Computed values

According to r2SCAN, δ′-niobium nitride (P63/mmc) has a mass density of 8.33 g/cm3, a cohesive energy of 6.92 eV atom⁻¹ and a total DOS at the Fermi energy of 0.172 per eV per atom. When NbN (hexagonal) is measured, the density is 8.43 g/cm³. When NbN (phase not stated) is measured, the cohesive energy is 7.51 eV per atom.